{"compound": "ordered In0.25Al0.75As", "space_group": "#215", "system": "F-on-As substitution, ordered alloy", "method": "r2SCAN with HSE06 band edges", "remark": "a charge may not be stable", "(-/0) acceptor level above the valence band [eV]": 1.99, "(-/0) acceptor level below the conduction band [eV]": 0.16, "(2-/-) double acceptor level above the valence band [eV]": 2.00, "(2-/-) double acceptor level below the conduction band [eV]": 0.15}
{"compound": "MgO", "space_group": "Fm-3m", "system": "Pb on Mg's site, net spin 1 μB at charge +1 and 0 μB at charge 0", "method": "HISS", "remark": "this method missed its lab check", "(0/+) donor level above the valence band [eV]": 3.72, "(0/+) donor level below the conduction band [eV]": 4.09}
{"compound": "ordered Mg0.25Zn0.75Se", "space_group": "#215", "system": "Pd-on-Mg substitution, ordered alloy", "method": "DD-RSH-CAM", "remark": "less sure for a partly filled d or f shell", "(0/+) donor level above the valence band [eV]": 0.71, "(0/+) donor level below the conduction band [eV]": 2.66, "(-/0) acceptor level above the valence band [eV]": 1.74, "(-/0) acceptor level below the conduction band [eV]": 1.64}
{"compound": "freestanding hexagonal BN monolayer with one B atom replaced by Zn and one H atom adsorbed next to it", "method": "dielectric-dependent range-separated hybrid r2SCAN", "remark": "such values missed their lab check", "(0/+) donor level above the valence band [eV]": 0.57, "(+1/0) charge transition level relative to the vacuum level [eV]": -7.27, "(-/0) acceptor level above the valence band [eV]": 5.42, "(0/-1) charge transition level relative to the vacuum level [eV]": -2.43, "(2-/-) double acceptor level above the valence band [eV]": 7.45, "(-1/-2) charge transition level relative to the vacuum level [eV]": -0.39}
{"compound": "4H-silicon carbide", "space_group": "#186", "system": "S-on-C substitution adjacent to an As-on-Si substitution, most stable geometry for each charge state", "method": "HSE", "remark": "the pair may not be bound; its two charges lie on unlike sites or axes; not checked against measurements", "(2+/3+) triple donor level above the valence band [eV]": 1.33, "linear pressure coefficient of ε(+3/+2) − E_VBM [meV/GPa]": 9, "d(EC − ET)/dp, +3/+2 level [meV/GPa]": -7}
{"compound": "Ag_i in amorphous InGaZnO4", "system": "lowest-energy site per supercell, averaged over supercells", "method": "r2SCAN+rVV10 on r2SCAN geometries", "remark": "not checked against measurements; a learned potential made the glass", "(+/2+) double donor level above the valence band [eV]": 0.28}
{"compound": "α-quartz silicon dioxide", "system": "Li interstitial adjacent to a Sn-on-Si substitution, most stable geometry for each charge state", "method": "HSE", "remark": "not checked against measurements", "(0/+) donor level above the valence band [eV]": 4.69, "linear pressure coefficient of ε(+1/0) − E_VBM [meV/GPa]": 125, "d(EC − ET)/dp, +1/0 level [meV/GPa]": -20}
{"compound": "O interstitial in 2:1:1 (In:Ga:Zn) amorphous In-Ga-Zn oxide", "system": "site whose q = 0 relaxed structure is a peroxide, cation distances 2.01 Å (Ga) and 2.18 Å (In) for one O, 2.20, 2.21 and 2.60 Å (all In) for the other", "method": "HSE", "remark": "a learned potential made the glass; not checked against measurements, and a related check on crystals missed; one site in one model; includes a lasting rearrangement of the glass", "(2-/0) transition level above the valence band [eV]": 1.63}
{"compound": "Nb_i in amorphous Si3N4", "system": "lowest-energy site per supercell, averaged over supercells", "method": "PBEsol on r2SCAN geometries", "remark": "not checked against measurements; a learned potential made the glass; the guest binds to a flaw of the glass in some cells; this method may prefer other sites", "(2+/3+) triple donor level above the valence band [eV]": 0.06, "(+/2+) double donor level above the valence band [eV]": 1.11, "(0/+) donor level above the valence band [eV]": 1.68}
{"compound": "interstitial W in a-SiCN:H with 39 at.% H", "system": "lowest-energy site per supercell, averaged over supercells", "method": "r²SCAN", "remark": "not checked against measurements; the glass is a bond-switching model; inside a band", "(2+/3+) triple donor level above the valence band [eV]": -0.62}
{"compound": "cubic scandia", "space_group": "#206", "system": "Re-on-Sc substitution, at the 8a Wyckoff position with 6 O nearest neighbours, average distance 2.12 Å", "method": "HSE", "remark": "spin-orbit coupling matters here, and is left out; less sure for a partly filled d or f shell; the host's gap may be too narrow", "(3+/4+) transition level above the valence band [eV]": 1.14, "(3+/4+) transition level below the conduction band [eV]": 4.57, "(2+/3+) triple donor level above the valence band [eV]": 1.72, "(2+/3+) triple donor level below the conduction band [eV]": 3.99, "(+/2+) double donor level above the valence band [eV]": 2.28, "(+/2+) double donor level below the conduction band [eV]": 3.43}
{"compound": "GaAl3P4", "space_group": "P-43m", "system": "As on Ga's site, an ordered alloy", "method": "r2SCAN with HSE06 band edges", "(+/2+) double donor level above the valence band [eV]": 0.80, "(+/2+) double donor level below the conduction band [eV]": 1.51, "(0/+) donor level above the valence band [eV]": 1.30, "(0/+) donor level below the conduction band [eV]": 1.01}
{"compound": "α-germanium", "system": "Sb-vacancy complex, most stable geometry for each charge state", "method": "r²SCAN", "remark": "the spin is unsure", "(-/0) acceptor level above the valence band [eV]": 0.06, "linear pressure coefficient of ε(0/-1) − E_VBM [meV/GPa]": 0, "d(EC − ET)/dp, 0/-1 level [meV/GPa]": 47}
{"compound": "wurtzite AlN", "space_group": "P63mc", "system": "Ca on Al's site next to a vacancy of Al, net spin 2 μB at charge +2 and 1 μB at charge +1", "method": "HSE", "remark": "the same atoms are lower as another defect", "(+/2+) double donor level above the valence band [eV]": 0.70, "(+/2+) double donor level below the conduction band [eV]": 4.89}
{"compound": "zinc-blende CdTe", "space_group": "F-43m", "system": "C on Cd's site", "method": "G0W0@r2SCAN + r2SCAN+rVV10 relaxation energies", "remark": "spin-orbit coupling matters here, and is left out; not converged with the cell's size; not checked against measurements", "(0/+) donor level above the valence band [eV]": 0.73}
{"compound": "diamond cubic silicon", "system": "substitutional Zn atom adjacent to a substitutional Sn atom, most stable geometry for each charge state", "method": "DD-r2SCAN", "(2-/-) double acceptor level above the valence band [eV]": 0.92, "linear pressure coefficient of ε(-1/-2) − E_VBM [meV/GPa]": 0, "d(EC − ET)/dp, -1/-2 level [meV/GPa]": -17}
{"compound": "zinc blende gallium(III) phosphide", "space_group": "#216", "system": "Pt interstitial", "method": "HSE", "remark": "a lower state may be missing; spin-orbit coupling matters here, and is left out; less sure for a partly filled d or f shell; this method missed its lab check", "(0/+) donor level above the valence band [eV]": 0.38, "(0/+) donor level below the conduction band [eV]": 1.88}
{"compound": "complex of Zr_Mo and a nearby H adatom in unsupported monolayer 2H-MoSe2", "method": "r2SCAN+rVV10 + spin-orbit coupling", "remark": "the same atoms are lower as another defect; such values missed their lab check", "(-/0) acceptor level above the valence band [eV]": 0.47, "(-/0) acceptor level below the conduction band [eV]": 0.99, "(0/-1) charge transition level relative to the vacuum level [eV]": -5.01}
{"compound": "β-silicon nitride", "space_group": "#176", "system": "Ta interstitial, total magnetic moment 2 μB for q = +1 and 1 μB for q = 0", "method": "HISS", "remark": "this method missed its lab check", "(0/+) donor level above the valence band [eV]": 4.47, "(0/+) donor level below the conduction band [eV]": 2.16}
{"compound": "zirconium dioxide (ZrO2)", "space_group": "#137", "system": "C interstitial", "method": "r2SCAN with HSE06 band edges", "remark": "a lower state may be missing; the host's gap may be too narrow", "(2-/2+) transition level above the valence band [eV]": 3.57, "(2-/2+) transition level below the conduction band [eV]": 2.14}
{"compound": "rhombohedral BaTiO3", "space_group": "R3m", "system": "K on Ba's site", "method": "DD-RSH-CAM", "remark": "this method missed its lab check", "(-/+) transition level above the valence band [eV]": 1.36, "(-/+) transition level below the conduction band [eV]": 3.83}
{"compound": "alpha-aluminium fluoride", "space_group": "#167", "system": "C-on-Al substitution", "method": "HSE", "remark": "the host's gap may be too narrow; this method missed its lab check", "(4-/3-) transition level above the valence band [eV]": 10.20, "(4-/3-) transition level below the conduction band [eV]": 0.34}
{"compound": "monoclinic arsenic selenide", "space_group": "#14", "system": "Ag-on-As substitution, Wyckoff position 4e, coordinated by 3 Se at 2.42 Å on average", "method": "HSE", "remark": "less sure for a partly filled d or f shell", "(0/2+) transition level above the valence band [eV]": 0.56, "(0/2+) transition level below the conduction band [eV]": 1.48, "(2-/0) transition level above the valence band [eV]": 1.28, "(2-/0) transition level below the conduction band [eV]": 0.76}
{"compound": "an extra Ge atom in amorphous SiOₓ with x = 1.5", "system": "mean over cells' lowest sites", "method": "r2SCAN+rVV10 on r2SCAN geometries", "remark": "not checked against measurements; the glass is a bond-switching model; charge or spin leaves the guest in some cells; inside a band", "(+/2+) double donor level above the valence band [eV]": -0.42}
{"compound": "calcium fluoride (CaF2)", "space_group": "#225", "system": "As-on-F substitution", "method": "HSE", "remark": "a lower state may be missing; an unsure finite-size correction; the carriers may be the host's own; a charge may not be stable; the host's gap may be too narrow", "(4+/6+) transition level above the valence band [eV]": 0.31}
{"compound": "wurtzite gallium(III) nitride", "system": "N-site vacancy adjacent to a Mg-on-Ga substitution, total magnetic moment 1 μB for q = +1 and 0 μB for q = 0", "method": "HISS", "remark": "one charge is never the lowest (negative U); this method missed its lab check", "(0/+) donor level above the valence band [eV]": 1.25, "(0/+) donor level below the conduction band [eV]": 2.81}
{"compound": "free-standing 1T-SnS2 ML with NO in place of one S atom", "method": "r2SCAN+rVV10 + spin-orbit coupling", "remark": "such values missed their lab check", "(-/0) acceptor level above the valence band [eV]": 1.42, "(-/0) acceptor level below the conduction band [eV]": 0.54, "(0/-1) charge transition level relative to the vacuum level [eV]": -5.69}
{"compound": "ordered Hf0.5Zr0.5O2", "space_group": "#7", "system": "C-on-O substitution, O site, CN = 2 Hf + 2 Zr, ⟨d⟩ = 2.19 Å, M = 0 μB (q = +2) and 1 μB (q = +1), metastable geometry for q = +2", "method": "DD-r2SCAN", "remark": "one charge is never the lowest (negative U)", "(+/2+) double donor level above the valence band [eV]": 3.03, "(+/2+) double donor level below the conduction band [eV]": 3.30}
{"compound": "argutite (germania)", "system": "N-on-O substitution adjacent to a N-on-O substitution, most stable geometry for each charge state", "method": "r²SCAN", "remark": "its two charges lie on unlike sites or axes; not checked against measurements", "(-/0) acceptor level above the valence band [eV]": 1.27, "linear pressure coefficient of ε(0/-1) − E_VBM [meV/GPa]": 4, "d(EC − ET)/dp, 0/-1 level [meV/GPa]": 48}
{"compound": "B-niobium(V) oxide", "space_group": "#15", "system": "W interstitial", "method": "HSE", "remark": "a lower state may be missing; spin-orbit coupling matters here, and is left out; less sure for a partly filled d or f shell; an unsure finite-size correction; a charge may not be stable; the host's gap is unsure; the guest may have taken a host atom's site; this method missed its lab check", "(5+/6+) transition level above the valence band [eV]": 2.71, "(5+/6+) transition level below the conduction band [eV]": 1.37}
{"compound": "diamond (carbon)", "system": "substitutional In atom, total magnetic moment 2 μB for q = +1 and 1 μB for q = 0", "method": "DD-r2SCAN", "(0/+) donor level above the valence band [eV]": 0.86, "(0/+) donor level below the conduction band [eV]": 4.72}
{"compound": "ordered Ga0.125Al0.875N", "space_group": "#8", "system": "Ar interstitial, ordered alloy", "method": "r2SCAN with HSE06 band edges", "remark": "the carriers may be the host's own; a lower state may be missing; an unsure finite-size correction; a charge may not be stable; the host's gap may be too narrow", "(+/2+) double donor level above the valence band [eV]": 1.02, "(+/2+) double donor level below the conduction band [eV]": 4.20}